Simulation summary

CuGaHg₂MgTe₅ in C222₁ | r²SCAN+rVV10 | ΔHf: -0.4 eV per atom
S₆TaTi₃ in R3̄ | r²SCAN | ΔHf: -1.5 eV per atom
BaOs₂Si₂ in Fddd, gap: HSE06 | r²SCAN, with independent particles | thickness giving an optical density (OD) of 3 at a wavelength of 193 nm: 55 nm | film RI at 193 nm: 2.19 | film extinction coefficient at 193 nm: 1.91
K2U3O9 in P-3m1 | r²SCAN | shear modulus G: 71 GPa | Young's modulus E: 184 GPa
As₃Hf₂RbTe₆Zr₄ in C2/m | r²SCAN | transport spin polarisation Pt (negative for minority spin): 0.00 % | smallest principal plasma frequency: 0.24 eV | largest principal value of the plasma frequency tensor: 3.73 eV | resistivity × mean free path (ρλ): 30.6 10⁻¹⁶ Ω m² | ρλ figure of merit along the optimum axis: 20.3 10⁻¹⁶ Ω m² | root mean square Fermi velocity: 5.35 10⁵ m/s
BeP₂Si in Pna2₁ | r²SCAN (remark: without LO-TO splitting) | top zone-centre optical mode: 606 cm-1
Cs₄Hf₃O₉ in P1̄ | r²SCAN | crystal density: 6.09 g cm⁻³ | signed distance to the hull of all other phases (positive above): 25 meV per atom | cohesive energy (E_coh): 5.69 eV per atom
O₆Pt₂Ti in P321 | r²SCAN+U | cell volume per atom: 11 A^3/atom
B₆FeMn in P6̄m2 | r²SCAN (remark: the magnetic order is undecided) | largest local moment: 1.61 Bohr magnetons | saturation magnetisation μ_0M_s: 0.29 T | modulus of the electron spin polarization P(EF): 51 %
CdCu₄Sn in F4̄3m | r²SCAN | ΔHf: 0.0 eV per atom
ZnGaAlS4 in I-4 | r²SCAN | incompressibility: 51 GPa
PbSe in I4₁/amd | HSE06 with spin-orbit coupling where it matters, over all directions | electron effective mass: 0.17 m_e; vs observed: PbSe (Fm-3m): electron mass 0.07 m_e (300 K)
CdGe₇P₂ in I4̄m2 | HSE | theoretical band gap: 0.0 eV
NiSn₆Tm₂ in Cmmm | r²SCAN | ΔHf: -0.4 eV per atom
H₃Li₂Pd₂(201) in Cmmm | r²SCAN | vacuum work function: 4.0 eV
Cu₂In₂Pd₅ in Cmmm | r²SCAN | shear modulus G: 56.2 GPa | Young's modulus E: 151 GPa
As₂CsFe₂ in I4/mmm, double counting: fixed, bands: r2scan, kelvin: 600 | r²SCAN+DMFT at 600 K with a fixed double counting | change in resistivity ρ on lowering the assumed scattering rate from Γ to Γ/10: 18 % | electronic thermal conductivity κe in the paramagnetic state at 600 K from DMFT: 4.3 W m-1 K-1
NaO₃V in R3c | r²SCAN (remark: without LO-TO splitting) | top zone-centre optical mode: 934 cm-1
AsRu(202̄1) in P6₃/mmc | r²SCAN (remark: perhaps lowered by a distortion) | surface energy σ: 1.0 J m⁻²
Br₃Cl₁₆NaRb₄Sn₈Te in P1 | HSEsol | theoretical band gap: 3.2 eV
Bi₃In in Pm3̄m | r²SCAN+rVV10 | incompressibility: 53 GPa
Cu₄S₅Si(121) in I4̄ | r²SCAN | surface energy σ: 0.6 J m⁻²
Ti4Be5Si3 in Amm2 | r²SCAN | theoretical band gap: 0.0 eV
Ba₄CoO₁₂Os₂(0001) in R3̄m | r²SCAN | surface energy σ: 0.5 J m⁻²
InNbRu₂ in P4/mmm | r²SCAN+rVV10 | ΔHf: -0.3 eV per atom
NbVAl2 in P4/mmm | r²SCAN | magnetization M: 0.0 μB per atom
GeOZr₃ in Cmcm | isotropic Eliashberg theory in r²SCAN | isotropic Eliashberg Tc: 0.1 K
MnO₄Pd in P2₁2₁2, wavelength: 193 | HSE06 with independent particles, at long wavelengths | n(0) (HSE06, IPA): 2.89 | long-wavelength birefringence in the independent-particle approximation with HSE06 bands: 0.105
Al₈Cu₃Pd in Pm3̄m, spin-orbit: if heavy | r²SCAN | r2SCAN resistivity of a square wire of width 8 nm at 300 K, including any spin-orbit correction: 18.6 μΩ-cm | electronic contribution to the thermal conductivity at 300 K: 115 W m-1 K-1
CdMg₂O₃ in P3̄m1 | strained cells' stresses (r²SCAN) | longitudinal modulus used as AMSET input: 281 GPa
MgO in Fm3̄m, temperature: 300 | Boltzmann equation in PET-OMat, on a structure that the potential relaxed and DFT didn't | direction-averaged lattice thermal conductivity at 300 K from the phonon BTE with a machine-learning interatomic potential: 44.60 W m-1 K-1 | κph at 300 K along the most thermally conductive direction, from the BTE using a machine learning potential (MLP): 44.60 W m-1 K-1 | Boltzmann-transport lattice thermal conductivity κl along the poorest-conducting direction at 300 K from a machine-learned force field: 44.60 W m-1 K-1 | MLIP-based Boltzmann-transport lattice thermal conductivity anisotropy (highest/lowest direction) at 300 K: 1.00 | directionally averaged lattice thermal conductivity κL of the isotopically pure crystal at 300 K from the phonon BTE with an ML potential: 49.27 W m-1 K-1 | average phonon linewidth as a percentage of frequency at 300 K from a BTE calculation with a machine learning potential (MLP): 0.90 %; vs observed: thermal conductivity 36 W/(m K) (filler material)
LiPd₂Ru₉ in P6̄m2 | r²SCAN | theoretical band gap: 0.0 eV